Crystal	Space group	Case	Method	Remark	Surface formation energy [J/m^2]
monoclinic InGaTe$_{3}$(010) surface	Cc, monoclinic	19.2 Å thick layer	HSE06	-	0.2
tetragonal Li$_{2}$ZnSiS$_{4}$(100) surface	I$\bar{4}$, tetragonal	13.8 Å thick layer	PET-OMat-S (machine-learned potential)	-	0.5
orthorhombic CaY$_{2}$Se$_{4}$(110) surface	Imma, orthorhombic	11.6 Å thick layer	MS1	doubtful: it includes the strain energy of another functional's geometry	0.4
orthorhombic ScTiIr(010) surface	Pnma, orthorhombic	8.6 Å thick layer	GGA-PBEsol	-	2.0
Ag8In3	C2/m	(110) surface, 7.4 Å film	LDA	doubtful: it includes the strain energy of another functional's geometry	1.0
HfPd4Au4	I4/mmm	(001) surface, 7.8 Å film	PET-OMat-S (machine-learned potential)	-	1.4
orthorhombic ScPtGe(001) surface	Pnma, orthorhombic	7.4 Å thick layer	r²SCAN+SOC	doubtful: it includes the strain energy of another functional's geometry	1.7
MnP-type RhGe(001) surface	-	12.9 Å thick layer	LDA	doubtful: it includes the strain energy of another functional's geometry	1.9